## 4H-SiC (P63mc), S_Si center, 4H polytype, charge -1, spin 1/2, on the quasi-cubic site of Si, about Cs symmetry, nucleus: C with 4 Si at 1.88 to 1.90 Å, 5.39 Å from the atom with the most spin, mean of 2 alike
PBEsol on HSE06 geometries results
isotropic ¹³C hyperfine coupling a: 10.7 MHz
axial ¹³C hyperfine coupling b (A∥ = a + 2b): 0.68 MHz
net spin on the atom (in its Voronoi cell): 0.008 electrons